Computed values

crystal  space group  method  remark  result  experiment
RbMn2AlO6  Cm  HSE06  -  calculated E_g^dir 4.23 eV  -
Lu12Ni5Zn2  Imm2  r2SCAN  the magnetic order is undecided  site magnetic moment (max.) 0.09 μ_B; volume magnetization μ_0M 0.03 T; magnitude of the spin polarization at the Fermi level 3 %; energy by which FM order is favored over the best competing order 2 meV per magnetic atom  -
LaPdBi  P6_3mc  r2SCAN+rVV10  -  magnetic moment per atom 0.00 μB/atom  -
Ra2TaMoO6  Fm-3m  r2SCAN  -  formation energy per atom -2.89 eV atom⁻¹  -
BiTeI  P3m1  r2SCAN+D3  -  magnetic moment per atom 0.00 μB/atom  -
NaCl-type RbBr  -  an optimally tuned hybrid (PBE-based, with a spin-orbit correction)  -  calculated smallest vertical gap minus fundamental gap at the optimally tuned hybrid level 0.00 eV  -
NaPF6  Fm-3m  PBE0  -  calculated E_g^dir 10.50 eV; crystal density 2.31 g/cm³; decomposition energy ΔE_d (compound minus competing phases) -128 meV atom⁻¹  density 2.369 g/cm³ (298 K)
MnPaF6  Fm-3m  r2SCAN+U  -  crystal density 4.14 g/cm³; decomposition energy ΔE_d (compound minus competing phases) 33 meV atom⁻¹  -
Co5S4Br2  Pm  r2SCAN+rVV10  -  site magnetic moment (max.) 2.25 μ_B; volume magnetization μ_0M 0.15 T; magnitude of the spin polarization at the Fermi level 32 %  -
Y2ZnTlBi  R3m  r2SCAN  -  magnetic moment per atom 0.00 μB/atom  -
RbMnCl4  P-1  r2SCAN+U+rVV10  -  shear modulus 9 GPa; tensile modulus 23 GPa  -
TiTaC2  P63/mmc  r2SCAN  -  crystal density 9.87 g/cm³; decomposition energy ΔE_d (compound minus competing phases) 27 meV atom⁻¹; cohesive energy 7.84 eV atom⁻¹; total density of states (TDOS) at E_F 0.22 per eV per atom  -